r²SCAN+rVV10 gives MgCp2 adsorbed on bare monoclinic HfO2(-111) (intact molecule, surface coverage 0.76 nm^-2) (remark: partly dissociated, with a bond stretched by over 18%) a shortest bond from adsorbate C to surface Hf of 2.57 Å, a shortest bond from adsorbate Mg to surface O of 1.92 Å, a largest change in Mg-C bond length on adsorption of 1.538 Å and a largest change in C-C bond length on adsorption of -0.020 Å.